DFT results

[DFT-r2SCAN] low-density a-InGaZnO4 model with ρ = 4.75 g·cm⁻³, O atom (neighbours Ga at 1.82 Å (which has 4 O), Zn at 1.95 Å (4 O), In at 2.02 Å (6 O), In at 2.61 Å (6 O); 3.82 Å from the defect) at an O vacancy (charge +2; the missing O was bonded to 1 In, 1 Ga and 1 Zn; nearest metals Zn at 2.3 Å, In at 3.3 Å, Ga at 3.3 Å and In at 3.6 Å) (remark: such values missed their lab check; a learned potential made the glass; the sign means little, as η is near 1): ¹⁷O NMR quadrupolar coupling parameter C_Q = 3.88 MHz, quadrupolar asymmetry parameter η_Q = 0.94